SrO₃ in Aea2, orthorhombic, +1.5% shear deformation between [100] and [010]
functional: r2SCAN+D4
lowest q = 0 optical phonon frequency ν_opt (minus sign if imaginary): 63.38 cm⁻¹
direction-averaged optical dielectric constant: 2.869
directionally averaged long-wavelength refractive index: 1.694

Sc₂Ca₃O₆ in I4/mmm, tetragonal
functional: vdW-DF2
lowest q = 0 optical phonon frequency ν_opt (minus sign if imaginary): -108.1 cm⁻¹

Hg₂SeTe in I-42d, tetragonal, in the unit cell of Cd₂SeTe
functional: PET-OMat-S (machine-learned potential)
lowest q = 0 optical phonon frequency ν_opt (minus sign if imaginary): 17.79 cm⁻¹

SnWO₄ in Pnna, orthorhombic
functional: PBEsol
lowest q = 0 optical phonon frequency ν_opt (minus sign if imaginary): 27.14 cm⁻¹

CoYF₆ in R-3, rhombohedral
functional: PBEsol
lowest q = 0 optical phonon frequency ν_opt (minus sign if imaginary): 44.85 cm⁻¹

Cu₃PSe₄ in P-43m, cubic, biaxially strained by +1% in the (001) plane, cell otherwise fixed
functional: r2SCAN
lowest q = 0 optical phonon frequency ν_opt (minus sign if imaginary): 59.36 cm⁻¹

MgCs₂H₄ in I4/mmm, tetragonal, (100) plane strained biaxially by -1.2%
functional: PBEsol
lowest q = 0 optical phonon frequency ν_opt (minus sign if imaginary): 63.35 cm⁻¹
direction-averaged optical dielectric constant: 3.900
directionally averaged long-wavelength refractive index: 1.975

AlPd₂TiSr in I-4m2, tetragonal
functional: HSE06
lowest q = 0 optical phonon frequency ν_opt (minus sign if imaginary): 102.0 cm⁻¹

NiAlGe in F-43m, at 4 GPa
functional: r2SCAN
lowest q = 0 optical phonon frequency ν_opt (minus sign if imaginary): 224.7 cm⁻¹

PtLi₂H₆ in Fm-3m, cubic, biaxially strained by +3.6% in the (001) plane, cell otherwise fixed
functional: r2SCAN
lowest q = 0 optical phonon frequency ν_opt (minus sign if imaginary): -135.9 cm⁻¹
direction-averaged optical dielectric constant: 3.663
directionally averaged long-wavelength refractive index: 1.914
birefringence n∥ − n⊥ relative to the optic axis: -0.001

cubic perovskite YbCsCl₃
functional: r2SCAN
lowest q = 0 optical phonon frequency ν_opt (minus sign if imaginary): 44.29 cm⁻¹
birefringence n∥ − n⊥ relative to the optic axis: 0.000

Pd₂Pt in P-3m1, trigonal, (0001) plane strained biaxially by +3%
functional: HSE12s
lowest q = 0 optical phonon frequency ν_opt (minus sign if imaginary): 90.89 cm⁻¹

RbMg4P2Sb in P4/mmm
functional: PET-OMat-S (machine-learned potential)
lowest q = 0 optical phonon frequency ν_opt (minus sign if imaginary): 22.04 cm⁻¹
lattice thermal conductivity at room temperature, averaged over x, y and z: 1.320 W/(m·K)
lattice thermal conductivity κ⊥ (normal to c) at room temperature: 1.845 W/(m·K)
lattice thermal conductivity parallel to c (300 K): 0.271 W/(m·K)
direction-averaged lattice contribution to the thermal conductivity at room temperature with every element isotopically pure: 1.351 W/(m·K)

Cu₃V in Fm-3m, cubic
functional: SevenNet-l3i5 (machine-learned potential)
lowest q = 0 optical phonon frequency ν_opt (minus sign if imaginary): 170.6 cm⁻¹

Ti₆C in P-31m, trigonal
functional: GFN1-xTB (tight binding)
lowest q = 0 optical phonon frequency ν_opt (minus sign if imaginary): 164.8 cm⁻¹

MgAg2GeSe4 in I-42m, on the lattice of MgAg2SnSe4
functional: PBEsol
lowest q = 0 optical phonon frequency ν_opt (minus sign if imaginary): 37.80 cm⁻¹